First-principles data

| Crystal | Symmetry | Case | Method | Remark | Result |
|---|---|---|---|---|---|
| RuCoSi4 | P4/mmm | at 8 GPa | PBEsol | - | electronic DOS in a window of about ±0.2 eV centered on the Fermi energy 0.392 states/eV per atom |
| Cd2SeTe | R-3m | - | PBEsol | - | electronic DOS in a window of about ±0.2 eV centered on the Fermi energy 0.309 states/eV per atom; Fermi-surface average of v_F 4.919 10⁵ m/s |
| CeN2 | Fm-3m | at 6 GPa | PW91 | - | electronic DOS in a window of about ±0.2 eV centered on the Fermi energy 0.852 states/eV per atom; Fermi-surface average of v_F 3.847 10⁵ m/s |
| TaN (tantalum(III) nitride) | P-62m | - | r²SCAN+rVV10 | - | electronic DOS in a window of about ±0.2 eV centered on the Fermi energy 0.085 states/eV per atom |
| CsCl-type PdAl | - | at 10 GPa | LDA | - | electronic DOS in a window of about ±0.2 eV centered on the Fermi energy 0.306 states/eV per atom; Fermi-surface average of v_F 10.04 10⁵ m/s |
| LiPd2Pb | Fm-3m | - | AM05 | - | electronic DOS in a window of about ±0.2 eV centered on the Fermi energy 0.420 states/eV per atom; Fermi-surface average of v_F 8.032 10⁵ m/s; c11 103.7 GPa; c12 108.1 GPa; c44 47.21 GPa |
| HgSnS2 | P4/mmm | - | PW91 | - | electronic DOS in a window of about ±0.2 eV centered on the Fermi energy 0.216 states/eV per atom; Fermi-surface average of v_F 7.801 10⁵ m/s |
| Cu2Sb (dicopper antimonide) | P4/nmm | +0.75% (001) biaxial strain | PBE | - | electronic DOS in a window of about ±0.2 eV centered on the Fermi energy 0.317 states/eV per atom; strain energy per atom 0.860 meV atom⁻¹; average in-plane stress (tensile positive) 0.955 GPa |
| ZrWGe2 | P-6m2 | - | WC | - | electronic DOS in a window of about ±0.2 eV centered on the Fermi energy 0.919 states/eV per atom; Fermi-surface average of v_F 3.634 10⁵ m/s |
| AuInSSe | R3m | - | PBE | - | electronic DOS in a window of about ±0.2 eV centered on the Fermi energy 0.495 states/eV per atom; Fermi-surface average of v_F 5.219 10⁵ m/s |
| CaCu5-type SrCu5 | P6/mmm | -3% biaxial strain in the (0001) plane | LDA (VWN) | - | electronic DOS in a window of about ±0.2 eV centered on the Fermi energy 0.461 states/eV per atom |
| rock-salt HfN | Fm-3m | - | r2SCAN | - | electronic DOS in a window of about ±0.2 eV centered on the Fermi energy 0.289 states/eV per atom |
| RuNiAl4 | R-3m | - | PBEsol | - | electronic DOS in a window of about ±0.2 eV centered on the Fermi energy 0.550 states/eV per atom |
| Ac3Ge | P63/mmc | on the lattice of Ac3Si | r2SCAN | doubtful | electronic DOS in a window of about ±0.2 eV centered on the Fermi energy 0.922 states/eV per atom |
| P2Te | P4/nmm | - | rev-vdW-DF2 | - | electronic DOS in a window of about ±0.2 eV centered on the Fermi energy 0.370 states/eV per atom |
| NbGaP | P-62m | - | LDA | - | electronic DOS in a window of about ±0.2 eV centered on the Fermi energy 0.509 states/eV per atom |
| Nb5Al2C3 | R-3m | +2.25% biaxial strain in the (0001) plane | PBE | - | electronic DOS in a window of about ±0.2 eV centered on the Fermi energy 0.354 states/eV per atom |
| HfZrTiN3 | Imm2 | +0.8% [100] uniaxial strain | PBEsol | - | electronic DOS in a window of about ±0.2 eV centered on the Fermi energy 0.383 states/eV per atom; strain energy per atom 0.833 meV atom⁻¹; uniaxial tensile stress (negative in compression) 3.104 GPa |
| RuCuTi2 | P4/mmm | in the unit cell of RuCuAl2 | TPSS | - | electronic DOS in a window of about ±0.2 eV centered on the Fermi energy 0.877 states/eV per atom; Fermi-surface average of v_F 2.819 10⁵ m/s |
| PtPdGeSi | Pm | +2.4% [100] uniaxial strain | SCAN | - | electronic DOS in a window of about ±0.2 eV centered on the Fermi energy 0.252 states/eV per atom; strain energy per atom 3.814 meV atom⁻¹; uniaxial tensile stress (negative in compression) 3.573 GPa |
| In2PSb | C222 | - | LDA+SOC | - | electronic DOS in a window of about ±0.2 eV centered on the Fermi energy 0.440 states/eV per atom; Fermi-surface average of v_F 8.497 10⁵ m/s |
| Ga4S3Te3 | Cm | on the lattice of In4S3Te3 | PBE+D3(BJ) | doubtful | electronic DOS in a window of about ±0.2 eV centered on the Fermi energy 0.054 states/eV per atom |
| SnSi5C2 | Cm | +3% (001) biaxial strain | GFN1-xTB (tight binding) | - | electronic DOS in a window of about ±0.2 eV centered on the Fermi energy 0.138 states/eV per atom; strain energy per atom 14.21 meV atom⁻¹; average in-plane stress (tensile positive) 4.715 GPa |
| SiTiN | Pmn2_1 | - | PBEsol | doubtful | electronic DOS in a window of about ±0.2 eV centered on the Fermi energy 0.696 states/eV per atom |
| Ni6Ge2P | P-62m | - | PBEsol | - | electronic DOS in a window of about ±0.2 eV centered on the Fermi energy 0.226 states/eV per atom |
| NbWMoSi6 | Fmm2 | -2.4% (001) biaxial strain | PBEsol | - | electronic DOS in a window of about ±0.2 eV centered on the Fermi energy 0.271 states/eV per atom; strain energy per atom 29.89 meV atom⁻¹; average in-plane stress (tensile positive) -15.26 GPa |
| CrBrCl | P4/nmm | - | PBEsol | - | electronic DOS in a window of about ±0.2 eV centered on the Fermi energy 1.389 states/eV per atom; degree of spin polarisation around E_F 100 %; largest on-site spin moment 3.843 μ_B |
| TaWS4 | P-6m2 | ε_biax = +3% in the (0001) plane, all other strains zero | PBE+D3(BJ) | - | electronic DOS in a window of about ±0.2 eV centered on the Fermi energy 0.406 states/eV per atom; strain energy per atom 26.92 meV atom⁻¹; average in-plane stress (tensile positive) 7.649 GPa |
| L10 PtPd | - | +1.5% (001) biaxial strain | r2SCAN | - | electronic DOS in a window of about ±0.2 eV centered on the Fermi energy 1.737 states/eV per atom; Fermi-surface average of v_F 3.358 10⁵ m/s |
| Sr2ZrRuO6 | I4/m | at 4.5 GPa | LDA | - | electronic DOS in a window of about ±0.2 eV centered on the Fermi energy 0.312 states/eV per atom; degree of spin polarisation around E_F -61.94 %; largest on-site spin moment 1.011 μ_B |
| Li3SbTe4 | Pm-3m | - | WC | - | electronic DOS in a window of about ±0.2 eV centered on the Fermi energy 0.578 states/eV per atom |
| layered perovskite Sr2MoO4 | I4/mmm | -1.2% [110] uniaxial strain | WC | - | electronic DOS in a window of about ±0.2 eV centered on the Fermi energy 0.342 states/eV per atom |